Computed values

Within r2SCAN, NaCa13Cm(O2)15 in I4 is found to have a formation energy of -2.06 eV/atom.